DFT results

## Be₁₂CuTi (Fm3̄c)
r²SCAN+rVV10 results
volume: 9.0 Å³/atom

## Ce₃LaO₄Cl₄ (P4mm)
r²SCAN+D3 results
volume: 19.0 Å³/atom

## VNaF₃ (R3c)
DFT (r2SCAN) results
volume: 12.5 Å³/atom

## SrLiP (P6̄m2)
r²SCANh results
volume: 22.4 Å³/atom

## SrPdIn (Pnma)
r²SCAN+rVV10 results
volume: 24.5 Å³/atom

## TaCuK₂S₄ (Fddd)
hybrid DFT (HSE06) results
volume: 27.3 Å³/atom

## FeCrS3 (R3c)
DFT (r2SCAN) results
volume: 17.0 Å³/atom

## Be₂CoTiGe (I4/mmm)
DFT (r2SCAN) results
volume: 11.5 Å³/atom

## MoTi (Pm3̄m)
DFT (PBE) results
volume: 15.8 Å³/atom

## Ca₅Li₂ (R3̄m)
r²SCAN+rVV10 results
volume: 37.6 Å³/atom

## hcp FeH (P6₃/mmc)
DFT (PBE) results
volume: 6.5 Å³/atom

## Rb2I3Br3 (P21/m)
r²SCAN+rVV10 results
volume: 37.7 Å³/atom

## Re3P (C2/m)
DFT (PBE) results
volume: 14.3 Å³/atom

## TlCu2Te2 (I4/mmm)
r²SCAN+rVV10 results
volume: 24.4 Å³/atom

## SnMnYO (P2₁/m)
DFT (r2SCAN) results
volume: 19.8 Å³/atom

## Pb₅O₄S (P2₁/m)
r²SCAN+rVV10 results
volume: 21.1 Å³/atom